Simulation summary

hydroxylated α-cristobalite SiO₂(101) with 4.9 single silanols per nm², reaction O-H* + Co(iPr-amd)2 → O-Co(iPr-amd)* + HiPr-amd (first ligand exchange; iPr-amd = N,N'-diisopropylacetamidinato), 1.63 nm² simulation cell by r2SCAN+rVV10 (remark: not checked against measurements) → energy change on going from the separated reactants to the separated products -0.52 eV, reaction energy ΔE, separated reactants → adsorbed products (before desorption) -1.96 eV, E_des (product) 1.44 eV
tetragonal strontium titanium oxide (I4/mcm), osmium atom occupying a titanium lattice site, charge +3, spin 1/2, about C1 symmetry, nucleus: O with 1 Os at 1.89 Å, 1 Ti at 2.12 Å and 2 Sr at 2.76 to 2.82 Å, 1.89 Å from the atom with the most spin, mean of 2 alike by r2SCAN on HSE06 geometries (remark: some of the distortion may be the host's own; in a test radical the isotropic part was over 25% off the all-electron value) → isotropic part of the ¹⁷O hyperfine tensor -10.1 MHz, uniaxial hyperfine constant b of the oxygen-17 nucleus (A∥ = a + 2b) -14.6 MHz
wurtzite GaN (P63mc), In on Ga's site next to interstitial Be, charge +2, Cs symmetry, local vibrational mode: the 2nd highest of 5 by RPBE at r2SCAN's lattice → harmonic wavenumber 828 cm-1
the reaction Rh(acac)(cod)* → Rh(cod)* + acac* on Rh(111) precovered with 2.5 CH3 per nm², 1.57 nm² cell, acac: acetylacetonate, cod: 1,5-cyclooctadiene by RPBE//rev-vdW-DF2 (remark: the layer rearranges into a higher form than its reference, and a lower one may exist; the search may have missed a lower arrangement of the layer; DFT didn't follow the whole path; the reactant is unbound in this method, so this means little) → energy barrier for the surface reaction from the adsorbed initial state 0.46 eV
non-crystalline Nb₂O₅, one H2O molecule, at one cell's bottleneck, in a ring of 5 Nb and 5 O atoms, centred 1.65 Å from the nearest atom of the undisturbed glass, closest contact H to O 2.17 Å by r2SCAN+rVV10 (remark: not checked against measurements; a learned potential made the glass; bonds of the glass change; for the intact gas, which may also react with the glass; one of the path's saddles is unconfirmed, so the barrier may be too low; a lower path may be missing) → bottleneck energy of the easiest permeation path through the glass, relative to the permeant in vacuum 0.39 eV, diffusion barrier (highest point on the lowest-barrier path through the glass, relative to the lowest-energy site) 1.32 eV, zero-point energy correction to the permeation barrier 0.12 eV
monoclinic ZrO2 (P21/c), Ta on Zr's site next to interstitial O, charge 0, spin 1/2, about C1 symmetry, nucleus: Zr with 8 O at 2.05 to 2.39 Å, 2.19 Å from the atom with the most spin by DD-PBE0 on HSE06 geometries (remark: this charge is never the stable one; the isotropic part is numerically unsure by about 3 MHz; the isotropic part lacks core polarization) → isotropic hyperfine parameter a for zirconium-91 11.6 MHz
polar o-phase (Pca21) Hf₀.₅Zr₀.₅O₂ (101) film with 8 layers of metal ions and vacuum on both sides, 1 NH₃ adsorbed for every 37 Å² of each face, alternately stacked Hf and Zr planes, polar direction parallel to c by r2SCAN+rVV10 (remark: not checked against measurements; it may have no barrier to the lower form; only metastable) → relative change in interlayer spacing from the bulk value for cation layers 7 and 8 (layer 1 at the positive face of the polarisation) -7.4 %
amorphous InGaZnO_x (In/Ga/Zn molar ratio 1/2/1), O atom (bonded to 1 In, 1 Ga and 1 Zn; 2.70 Å from the defect) at an O vacancy (charge +2; the missing O was bonded to 1 In, 2 Ga and 1 Zn; nearest metals In at 2.2 Å, Ga at 2.3 Å, Ga at 2.3 Å, Zn at 2.4 Å and Ga at 3.2 Å) by LAK on r2SCAN geometries (remark: such values missed their lab check; a learned potential made the glass; includes a lasting rearrangement of the glass) → oxygen-17 quadrupolar coupling C_Q 5.50 MHz